First-principles data

Calculations on neutral interstitial H in tetragonal Ta8Pt (space group I4/mmm, No. 139) (supercell size: 27 atoms, chemical potential limit: Ta-rich) with rev-vdW-DF2 (remark: doubtful: it includes the strain energy of another functional's geometry) yield an E_form of -0.22 eV.

Calculations on neutral Ti on the Co site (next to 6 Co, 2 Ru, 2 Ti and 2 W) in tetragonal TiWRu3Co3 (space group P4mm, No. 99) (32-atom supercell, elemental reference states) with DFT-r2SCAN yield an E_form of -0.24 eV.

Calculations on a neutral vacant Ge site in monoclinic GeSi5 (space group P2, No. 3) (supercell size: 48 atoms, chemical potential limit: Ge-rich) with WC (remark: doubtful: it includes the strain energy of another functional's geometry) yield an E_form of 3.26 eV.

With DFT-PBEsol, we obtain for neutral interstitial Cu in tetragonal ordered Sn0.125Ge0.25Si0.625 (space group P-42m, No. 111) (32-atom supercell, elemental reference states) an E_form of 1.30 eV.